First-principles data

Y4Ga6Al7 (Im-3m); r²SCAN; plasma energy: 4.3 eV; root mean square Fermi speed: 0.63 ×10⁶ m/s; states of both spins at Fermi level: 0.34 per eV per atom; electron phonon coupling lambda: 0.42; transport electron phonon coupling: 0.43; phonon energy below which half of the transport coupling lies: 17 meV
Y₃Ag₂Al₇ (R-3m, rhombohedral); r²SCAN; plasma energy (a): 3.8 eV; plasma energy (c): 3.4 eV
RuPdP (F-43m, cubic); r²SCAN; plasma energy: 6.3 eV; root mean square Fermi speed: 0.77 ×10⁶ m/s; coupling weighted logarithmic mean phonon energy: 20 meV; coupling weighted root mean square phonon energy: 26 meV; lambda times mean square phonon energy: 140 meV²; phonon energy below which half of lambda lies: 20 meV
ScNi₄Si (Cmmm, orthorhombic); r²SCAN; plasma energy: 4.6 eV; root mean square Fermi speed: 0.41 ×10⁶ m/s; coupling weighted logarithmic mean phonon energy: 21 meV; coupling weighted root mean square phonon energy: 24 meV; lambda times mean square phonon energy: 180 meV²; phonon energy below which half of lambda lies: 19 meV
TaW (Cm, monoclinic); r²SCAN; plasma energy: 6.6 eV; root mean square Fermi speed: 0.65 ×10⁶ m/s; states of both spins at Fermi level: 0.66 per eV per atom; electron phonon coupling lambda: 0.35; transport electron phonon coupling: 0.33; phonon energy below which half of the transport coupling lies: 18 meV
Fe₄Ni₅ (I4/mmm, tetragonal); PBEsol; plasma energy (carriers by spin, majority): 5.2 eV; states at Fermi level (carriers by spin, majority): 0.16 per eV per atom; electron phonon coupling lambda (carriers by spin, majority): 0.076; transport electron phonon coupling (carriers by spin, majority): 0.07; plasma energy (carriers by spin, minority): 2.0 eV; states at Fermi level (carriers by spin, minority): 0.92 per eV per atom
LaPt₅ (P6/mmm, hexagonal); PBEsol + spin-orbit coupling; plasma energy (a): 3.4 eV; plasma energy (c): 5.2 eV
YAuSn (P6₃mc, hexagonal); PBEsol + spin-orbit coupling; plasma energy: 1.7 eV; root mean square Fermi speed: 0.40 ×10⁶ m/s; coupling weighted logarithmic mean phonon energy: 11 meV; coupling weighted root mean square phonon energy: 13 meV; lambda times mean square phonon energy: 19 meV²; phonon energy below which half of lambda lies: 10 meV